Calculated properties

- monoclinic Ag2 Au1 F6 Ga1 [P2₁/c, monoclinic]: r²SCAN+rVV10 bulk modulus 50 GPa
- orthorhombic P1 Ru1 Ta1 [Pnma, orthorhombic]: DFT (r2SCAN) bulk modulus 285 GPa
- trigonal La2 Mn3 O9 [P3̄m1, trigonal]: DFT (r2SCAN) bulk modulus 206 GPa
- orthorhombic Fe1 P1 V1 [Pnma, orthorhombic], spin-unpolarized: DFT (r2SCAN) bulk modulus 264 GPa
- CuPt-ordered InAs₀.₅P₀.₅: r²SCAN+rVV10 bulk modulus 65 GPa
- trigonal C2 K2 Ni1 [P3̄m1, trigonal]: DFT (r2SCAN) bulk modulus 40 GPa
- orthorhombic N1 O1 Rb1 Si1 [Pca2₁, orthorhombic]: DFT (r2SCAN) bulk modulus 77 GPa
- BaMg5P4 [P-3m1]: DFT (r2SCAN) bulk modulus 60 GPa